At the r2SCAN+rVV10 level, the (11-23) face of Cs4Mg3GeI12 (R-3m, rhombohedral) shows a surface formation energy of 0.2 J m⁻².
At the PBEsol level, RaAcS2 (R-3m, rhombohedral) shows a V/N of 30 A^3/atom.
According to a learned potential, on slabs that it relaxed and DFT didn't, Rb2SnTe3 (C2/m, monoclinic) has an average surface energy of the equilibrium crystal shape from slabs relaxed with a machine-learned potential rather than DFT of 0.18 J m⁻², a Wulff area fraction of the main facet family from slabs relaxed with a machine-learning potential but not with DFT of 41 %, an equilibrium crystal shape (ECS) flatness (slabs relaxed by ML potential, not DFT) of 1.4, an elongation of the Wulff construction from slabs optimized with a machine learning interatomic potential but not with DFT of 1.3 and a Wulff shape sphericity (MLIP-relaxed slabs, no DFT relaxation) of 0.87.
According to r2SCAN, the (111) surface of IrPtSi (F-43m) has a CH4 adsorption energy ΔE_ads in the molecular state from r2SCAN of -0.08 eV.